First-principles data

formula, space group, theory, remark, mixing enthalpy with respect to C2/m Sr₂V₂O₇ and C2/m Ba₂V₂O₇ [meV atom⁻¹]
BaSrV₂O₇, C2, r2SCAN, doubtful: the cell and its end members may not have kept one structure, -0.892